Calculated properties

We ran GFN1-xTB (tight binding) on InGa3P3As in Amm2 (+1% [001] uniaxial strain) and found that its lowest optical phonon at the zone centre (negative if imaginary) is 49.19 cm⁻¹. We ran MACE-MPA-0 (machine-learned potential) on TiVCN in P4mm and found that its lowest optical phonon at the zone centre (negative if imaginary) is 125.6 cm⁻¹.